First-principles data

formula	case	theory	remark	energy change from the stoichiometric interface (relative to O2 and F2 at 0 K, uncorrected) [eV per O replaced]
ferroelectric o-phase (Pca21) ZrO₂ (001) layer between two grounded Mo (110) contacts	d = 8 cation planes, bcc Mo electrodes pseudomorphically strained to the film, abrupt single-domain model, fluorite-referenced polarization (cubic reference), per top-interface outermost cation −1/2 O, +1/2 F, polarization facing the top interface	RPBE on r2SCAN+rVV10 geometries	not checked against measurements; includes any change in the interface's reconstruction	0.07